First-principles data

formula	symmetry	case	method	calculated energy gap [eV]
PaTaO5	C2/c	-	DFT (r2SCAN)	3.18
Sc2SBr2	R-3m	-	r2SCAN+rVV10	0.00
Ga6Ca5O14	Cmc21	start: r²SCAN	GW (G0W0 from r2SCAN)	5.82
Al2Ti5CN2	R3m	-	hybrid DFT (HSE06)	0.00